r2SCAN+U+rVV10 predicts that FeCl₂·2H₂O [C2/m, no. 12] has an elastic stiffness constant C44 of 14.4 GPa, an elastic stiffness constant C55 of 16.3 GPa, an elastic stiffness constant C66 of 7.2 GPa, an elastic stiffness constant C15 of 7.8 GPa, an elastic stiffness constant C25 of 14.2 GPa and an elastic stiffness constant C35 of 8.5 GPa.

r2SCAN+rVV10 gives C₁₀H₉NO₄ [P-1, no. 2] an elastic stiffness constant C45 of 2.9 GPa, an elastic stiffness constant C46 of -7.8 GPa and an elastic stiffness constant C56 of -2.7 GPa.

DFT (r2SCAN) predicts that BaCrN₂ [Cmce, no. 64] has an elastic stiffness constant C44 of 25.2 GPa, an elastic stiffness constant C55 of 15.5 GPa and an elastic stiffness constant C66 of 11.0 GPa.

DFT (r2SCAN) gives Y₄IrSeS₂ [P2/m, no. 10] an elastic stiffness constant C46 of 16.3 GPa.

DFT (r2SCAN) predicts that Tb₂Cu(SO₄)₂(TeO₃)₂ [P-1, no. 2] has an elastic stiffness constant C45 of 6.7 GPa, an elastic stiffness constant C46 of -3.4 GPa and an elastic stiffness constant C56 of 2.8 GPa.

DFT (r2SCAN) gives NbRhCu₄ [F-43m, no. 216] an elastic stiffness constant C11 of 340 GPa, an elastic stiffness constant C12 of 139 GPa and an elastic stiffness constant C44 of 76.5 GPa.

r2SCAN+rVV10 gives C₂H₁₈F₆N₈O₂Si [P-1, no. 2] an elastic stiffness constant C24 of -0.1 GPa, an elastic stiffness constant C25 of 3.3 GPa, an elastic stiffness constant C26 of 0.1 GPa, an elastic stiffness constant C34 of -7.0 GPa, an elastic stiffness constant C35 of -6.4 GPa and an elastic stiffness constant C36 of -0.7 GPa.

DFT (r2SCAN) predicts that MgZr₃O [Cmcm, no. 63] has an elastic stiffness constant C11 of 248 GPa, an elastic stiffness constant C12 of 75.6 GPa, an elastic stiffness constant C13 of 67.8 GPa, an elastic stiffness constant C22 of 176 GPa, an elastic stiffness constant C23 of 54.8 GPa and an elastic stiffness constant C33 of 179 GPa.

DFT (r2SCAN) gives Mg₂RhAu₃ [Pm, no. 6] an elastic stiffness constant C46 of -2.6 GPa.

DFT (r2SCAN) predicts that Ca3AlP3 [P21/c] has an elastic stiffness constant C46 of 1.5 GPa.

DFT (r2SCAN) predicts that CaPd₃P [Aea2, no. 41] has an elastic stiffness constant C44 of 16.4 GPa, an elastic stiffness constant C55 of 21.0 GPa and an elastic stiffness constant C66 of 38.2 GPa.

r2SCAN+rVV10 gives C₂H₆ClCuN₇ [P2₁/c, no. 14] an elastic stiffness constant C44 of 8.7 GPa, an elastic stiffness constant C55 of 6.3 GPa, an elastic stiffness constant C66 of 8.3 GPa, an elastic stiffness constant C15 of -0.2 GPa, an elastic stiffness constant C25 of 0.2 GPa and an elastic stiffness constant C35 of 6.1 GPa.

DFT (r2SCAN) predicts that Na₆ZnSn₂ [C2/m, no. 12] has an elastic stiffness constant C11 of 33.9 GPa, an elastic stiffness constant C12 of 9.5 GPa, an elastic stiffness constant C13 of 9.4 GPa, an elastic stiffness constant C22 of 47.7 GPa, an elastic stiffness constant C23 of 3.6 GPa and an elastic stiffness constant C33 of 37.3 GPa.

DFT (r2SCAN) predicts that Sr₂RhTeO₆ [C2/m, no. 12] has an elastic stiffness constant C44 of 86.9 GPa, an elastic stiffness constant C55 of 32.8 GPa, an elastic stiffness constant C66 of 26.3 GPa, an elastic stiffness constant C15 of 2.7 GPa, an elastic stiffness constant C25 of 8.4 GPa and an elastic stiffness constant C35 of 37.3 GPa.

DFT (r2SCAN) predicts that PtAgAu₄ [Cmmm, no. 65] has an elastic stiffness constant C44 of 49.6 GPa, an elastic stiffness constant C55 of 27.0 GPa and an elastic stiffness constant C66 of 46.8 GPa.

r2SCAN+U gives CaNbWO₆ [Pc, no. 7] an elastic stiffness constant C11 of 208 GPa, an elastic stiffness constant C12 of 152 GPa, an elastic stiffness constant C13 of 93.0 GPa, an elastic stiffness constant C22 of 214 GPa, an elastic stiffness constant C23 of 96.9 GPa and an elastic stiffness constant C33 of 348 GPa.

r2SCAN+rVV10 gives La₆P₃Se₂S [C2/m, no. 12] an elastic stiffness constant C44 of 78.5 GPa, an elastic stiffness constant C55 of 36.8 GPa, an elastic stiffness constant C66 of 32.2 GPa, an elastic stiffness constant C15 of 22.1 GPa, an elastic stiffness constant C25 of -11.6 GPa and an elastic stiffness constant C35 of -8.5 GPa.

DFT (r2SCAN) predicts that Ti₆ZnAs₂ [P-62m, no. 189] has an elastic stiffness constant C11 of 254 GPa, an elastic stiffness constant C12 of 95.0 GPa, an elastic stiffness constant C13 of 96.1 GPa, an elastic stiffness constant C33 of 188 GPa and an elastic stiffness constant C44 of 91.6 GPa.

r2SCAN+rVV10 predicts that C₈H₁₀ [P2₁/c, no. 14] has an elastic stiffness constant C46 of -0.3 GPa.

r2SCAN+U predicts that SnV₃O₈ [Cm, no. 8] has an elastic stiffness constant C44 of 45.7 GPa, an elastic stiffness constant C55 of 41.7 GPa, an elastic stiffness constant C66 of 40.9 GPa, an elastic stiffness constant C15 of 0.7 GPa, an elastic stiffness constant C25 of -0.8 GPa and an elastic stiffness constant C35 of 6.1 GPa.

r2SCAN+rVV10 gives NaAuI₆ [P-1, no. 2] an elastic stiffness constant C24 of 0.7 GPa, an elastic stiffness constant C25 of -2.1 GPa, an elastic stiffness constant C26 of 1.4 GPa, an elastic stiffness constant C34 of 2.9 GPa, an elastic stiffness constant C35 of -1.3 GPa and an elastic stiffness constant C36 of 0.9 GPa.

r2SCAN+rVV10 gives C₁₆H₁₃N₃S [P-1, no. 2] an elastic stiffness constant C44 of 3.5 GPa, an elastic stiffness constant C55 of 6.0 GPa, an elastic stiffness constant C66 of 9.9 GPa, an elastic stiffness constant C14 of -1.0 GPa, an elastic stiffness constant C15 of 0.6 GPa and an elastic stiffness constant C16 of 11.8 GPa.

r2SCAN+rVV10 gives Nd₃CuSnSe₇ [P6₃, no. 173] an elastic stiffness constant C11 of 104 GPa, an elastic stiffness constant C12 of 35.3 GPa, an elastic stiffness constant C13 of 46.2 GPa, an elastic stiffness constant C33 of 55.8 GPa and an elastic stiffness constant C44 of 30.1 GPa.

DFT (r2SCAN) predicts that SrPtZn [P6₃/mmc, no. 194] has an elastic stiffness constant C11 of 123 GPa, an elastic stiffness constant C12 of 77.5 GPa, an elastic stiffness constant C13 of 42.0 GPa, an elastic stiffness constant C33 of 67.0 GPa and an elastic stiffness constant C44 of 29.1 GPa.

DFT (r2SCAN) gives Nb₂NiGe [P2₁/m, no. 11] an elastic stiffness constant C46 of -19.4 GPa.

DFT (r2SCAN) gives NbP₂ (niobium diphosphide) [C2/m, no. 12] an elastic stiffness constant C11 of 374 GPa, an elastic stiffness constant C12 of 56.8 GPa, an elastic stiffness constant C13 of 109 GPa, an elastic stiffness constant C22 of 274 GPa, an elastic stiffness constant C23 of 92.3 GPa and an elastic stiffness constant C33 of 293 GPa.

DFT (r2SCAN) predicts that CaSn(PO4)2 [P-3] has an elastic stiffness constant C11 of 95.8 GPa, an elastic stiffness constant C12 of 28.5 GPa, an elastic stiffness constant C13 of 48.1 GPa, an elastic stiffness constant C33 of 104 GPa, an elastic stiffness constant C44 of 26.9 GPa and an elastic stiffness constant C14 of -0.3 GPa.

DFT (r2SCAN) gives Ni₄PdCu [C2/m, no. 12] an elastic stiffness constant C44 of 114 GPa, an elastic stiffness constant C55 of 69.4 GPa, an elastic stiffness constant C66 of 104 GPa, an elastic stiffness constant C15 of 24.3 GPa, an elastic stiffness constant C25 of 1.0 GPa and an elastic stiffness constant C35 of -30.5 GPa.

DFT (r2SCAN) gives Ta₄VS₈ [P6₃/mmc, no. 194] an elastic stiffness constant C11 of 228 GPa, an elastic stiffness constant C12 of 60.0 GPa, an elastic stiffness constant C13 of 34.0 GPa, an elastic stiffness constant C33 of 134 GPa and an elastic stiffness constant C44 of 57.1 GPa.

DFT (r2SCAN) gives Ti₆ZnGa [Pm-3, no. 200] an elastic stiffness constant C11 of 230 GPa, an elastic stiffness constant C12 of 59.8 GPa and an elastic stiffness constant C44 of 68.9 GPa.

DFT (r2SCAN) gives La₂Pt₅Cu₅ [Pmmm, no. 47] an elastic stiffness constant C11 of 273 GPa, an elastic stiffness constant C12 of 105 GPa, an elastic stiffness constant C13 of 106 GPa, an elastic stiffness constant C22 of 263 GPa, an elastic stiffness constant C23 of 109 GPa and an elastic stiffness constant C33 of 245 GPa.

DFT (r2SCAN) predicts that Nb₂Co₂Pt [P4/mbm, no. 127] has an elastic stiffness constant C11 of 363 GPa, an elastic stiffness constant C12 of 141 GPa, an elastic stiffness constant C13 of 173 GPa, an elastic stiffness constant C33 of 319 GPa, an elastic stiffness constant C44 of 117 GPa and an elastic stiffness constant C66 of 130 GPa.